Q: What does PBEsol give for In2Al2NSb3 (Pmm2)?
A: The transverse speed of sound in a polycrystal is 1.890 km/s and the elastic Debye temperature is 215.3 K.

Task: estimate the HSE06 result for W3Fe5 (P4/mmm, #123).
Answer: transverse speed of sound in a polycrystal 2.646 km/s and elastic Debye temperature 370.1 K

Task: estimate the PBEsol result for Y4Pb7Ge (Cm, #8).
Answer: transverse speed of sound in a polycrystal 1.846 km/s and elastic Debye temperature 204.8 K

Q: What does PBEsol give for HfMn2Pt9 (P-3m1, #164)?
A: The transverse speed of sound in a polycrystal is 2.324 km/s and the elastic Debye temperature is 314.1 K.

Q: What does SevenNet-l3i5 (machine-learned potential) give for Ba2SeS2 (Cmc21, #36)?
A: The transverse speed of sound in a polycrystal is 1.621 km/s and the elastic Debye temperature is 172.2 K.

Task: estimate the PBEsol result for NaHSe (P21/m).
Answer: transverse speed of sound in a polycrystal 1.530 km/s and elastic Debye temperature 192.4 K

Task: estimate the PBEsol result for Fr2S3 (Cmc21, #36).
Answer: transverse speed of sound in a polycrystal 1.069 km/s and elastic Debye temperature 108.8 K

Q: What does PBEsol give for Mg6SeSTe4 (C2/m, #12)?
A: The transverse speed of sound in a polycrystal is 2.799 km/s and the elastic Debye temperature is 323.1 K.

Task: estimate the SevenNet-0 (machine-learned potential) result for Mg2Hg2Te3Se (Cm, #8).
Answer: transverse speed of sound in a polycrystal 1.424 km/s and elastic Debye temperature 147.8 K

Task: estimate the PET-OMAD-S (machine-learned potential) result for BaSrIn2N2 (Imma, #74).
Answer: transverse speed of sound in a polycrystal 2.251 km/s and elastic Debye temperature 266.4 K

Task: estimate the PBEsol result for Ag3In2GaO6 (C2/m, #12).
Answer: transverse speed of sound in a polycrystal 2.258 km/s and elastic Debye temperature 317.1 K

Task: estimate the r2SCAN result for Ru4Ni2Al5Ga (I4/mmm, #139).
Answer: transverse speed of sound in a polycrystal 3.791 km/s and elastic Debye temperature 535.8 K